DFT results

clean (110) facet of W, MoCl5 adsorbed on a full inhibitor layer of methanethiol (bound by MeSH → CH3S* + ½ H2; 8.1 per nm²), 1.48 nm² cell
functional: transition-state theory on r2SCAN+rVV10
remark: not checked against measurements; each molecule is taken to wait as the bound ion; the adsorbed precursor is ionized, so this holds only at about one per cell; with estimated vibrations
kB T² d ln k_des/dT for molecular desorption at 400 °C: 2.32 eV
log10(A_des / s⁻¹) for molecular desorption at 400 °C: 16.8
decadic logarithm of the molecular desorption rate constant in s⁻¹ at 250 °C: -5.6
decadic logarithm of the molecular desorption rate constant in s⁻¹ at 400 °C: -0.6
decadic logarithm of the molecular desorption rate constant in s⁻¹ at 550 °C: 2.6